First-principles data

When chalcopyrite copper indium sulfide ((001) in-plane biaxial strain of +1%) is calculated with GW (G0W0 from HSE06), the calculated smallest direct gap is 1.001 eV. In the lab, unstrained CuInS2 (chalcopyrite, I-42d) shows a band gap of 1.5 eV.
We ran DFT-r2SCAN on Y₃Co₂Ga (P4/mmm, No. 123) (-2.25% biaxial strain parallel to (001), zero out-of-plane strain) (remark: doubtful) and found that its energy relative to the unstrained cell is 11.88 meV/atom.
When TaNi (P4/mmm) is calculated with DFT-r2SCAN, the volume is 14.0 Å³/atom.
We ran DFT (LDA) on YCoZnAl2 (I4mm) and found that its formation energy is -0.45 eV/atom.
We ran DFT-r2SCAN on Zn₆S₂TeSe₃ (P1, No. 1) (under uniaxial strain of +1.5% in the [001] direction) and found that its longest distance from Te to its first shell of neighbours is 2.615 Å and its mean transverse strain is -0.423 %.
We ran DFT-PBEsol on ZrNbMoPd (F-43m, No. 216) (remark: without LO-TO splitting) and found that its highest zone-center phonon frequency is 209 cm-1.
When Ba₂IrO₄ (I4/mmm, No. 139) (-1.5% [110] uniaxial strain, lateral dimensions fixed) is calculated with MACE-MPA-0 (machine-learned potential) (remark: without LO-TO splitting), the highest zone-center phonon frequency is 517 cm-1.
When CrMo₃Ru₂ (R-3m, No. 166) is calculated with r2SCAN+SOC, the calculated band gap is 0.00 eV.